{"compound": "B solute at the Σ13 (320)/[001] symmetrical tilt grain boundary of fcc Cu", "system": "one segregated atom for every 0.69 nm² of boundary", "method": "DFT-r2SCAN", "remark": "not checked against measurements", "solute segregation energy at the fracture surface, lowest-energy site of both surfaces, relative to an interstitial site in bulk Cu (negative means attraction to the surface) [eV]": -1.07}